First-principles data

BeCuAgGeS4 (I-4), on the lattice of BeCuAgGeSe4 by HISS+SOC => calculated E_g (direct) 1.694 eV
Rb2Sn2PSb (P3m1) by HSE12 => calculated bandgap energy 0.81 eV
Au2F6Ti (P-31m, #162) by AM05 => lowest Γ-point phonon frequency excluding acoustic modes (imaginary reported as negative) 14.91 1/cm
AlB2-type B2Zr (P6/mmm, #191) by DFT-r2SCAN => N(E) within ~0.4 eV of E_F 0.100 states/eV per atom, Drude plasma energy ħω_p averaged over directions 4.511 eV, intraband plasma energy for polarisation parallel to the basal plane 4.562 eV, Drude plasma energy ħω_p along the c axis 4.409 eV, directionally averaged resistivity–mean free path product 23.16 10⁻¹⁶ Ω m², basal-plane ρλ 22.58 10⁻¹⁶ Ω m²
Ge4SiSn (P3m1, #156) by GFN1-xTB (tight binding) => lowest Γ-point phonon frequency excluding acoustic modes (imaginary reported as negative) 36.66 1/cm
Al2As4In3N (R3m, #160) by DFT-PBEsol => lowest Γ-point phonon frequency excluding acoustic modes (imaginary reported as negative) 31.85 1/cm
CsRbCdZrO4 (I-4) by DFT-PBEsol => static k value 10.5
Cu2RuW (Cmcm, #63) by DFT-r2SCAN => formation energy from the elements 0.21 eV per atom